Computed values

crystal, space group, system, observed, theory, remark, result
ordered Zr0.5Ti0.5Si2, Amm2, "(0 1 0) facet, film 5.4 angstroms in thickness", -, DFT-PBE, -, computed bandgap 0.00 eV
B2 RuAl, Pm-3m, "V_Ru⁰ defect, 32-atom simulation cell", -, DFT-r2SCAN, -, N(E) within ~0.4 eV of E_F 0.657 states/eV per atom
HfSiO4, Cmmm, "Sb_Si defect, substituted fraction x = 1/4", undoped HfSiO4 (amorphous): band gap 6.0 eV, mBJ, -, computed largest E_g near the Fermi energy 2.062 eV; computed energy gap between occupied and unoccupied states 0.000 eV
ordered AlTe0.25Se0.25S0.5, -, free-standing 2D crystal, -, RPBE, doubtful, ionization potential 5.15 eV
NiAl3, P21/m, -, "NiAl3 (ε, Pnma): formation enthalpy -152 kJ/mol (298 K)", DFT-PBE, doubtful: it includes the strain energy of another functional's geometry, formation energy -0.25 eV atom⁻¹
Ga4Te3Se, P3m1, "Bi substituting for Se, 1 in 4", -, PBE+D3(BJ), -, a-axis lattice constant 4.049 angstrom; c lattice constant 16.33 angstrom; average distance from the dopant site to its 3 nearest neighbors 2.698 angstrom; change in average atomic volume 1.123 %
InBP2, R3m, -, -, DFT-PBE, doubtful, N(E) within ~0.4 eV of E_F 0.085 states/eV per atom
Hf3W3C5, Cm, -, -, DFT-PBE, -, N(E) within ~0.4 eV of E_F 0.354 states/eV per atom
ordered W0.5Mo0.5O2, Cm, "free-standing 2D crystal, 3-layer", -, r2SCAN+D3(BJ), -, ionization potential 6.47 eV
Ca2CuO2Cl2, I4/mmm, "(1 0 0) facet, film 3.8 angstroms in thickness", -, DFT-PBEsol, -, average distance from each atom to its closest neighbor 2.252 angstrom; slab thickness between the outermost nuclei 3.674 angstrom; shortest interatomic distance 1.910 angstrom
ordered Ba0.5Sr0.5RuO3, Amm2, "N_O defect (site 2 of 4), substituted fraction x = 1/18", -, DFT-r2SCAN, doubtful, total spin magnetic moment of the cell 8.978 μ_B
Rb2SiF6, Fm-3m, "(1 1 0) facet, film 6.1 angstroms in thickness", -, DFT-PBE, -, ionization potential 7.89 eV
Pb3SSeTe, Imm2, "(0 1 0) facet, film 6.3 angstroms in thickness", -, DFT-PBE, -, average distance from each atom to its closest neighbor 2.843 angstrom; slab thickness between the outermost nuclei 3.747 angstrom; shortest interatomic distance 2.687 angstrom
SnSi2Ge3, P3m1, -, -, WC, doubtful, N(E) within ~0.2 eV of E_F 0.042 states/eV per atom
Zn2SiO4, Pbam, "(0 1 0) facet, film 14.1 angstroms in thickness", -, DFT-PBEsol, -, electron affinity χ 3.74 eV
ordered In0.75Ga0.25Se0.75S0.25, -, free-standing 2D crystal, -, PET-OMat-S (machine-learned potential), -, formation energy -0.54 eV atom⁻¹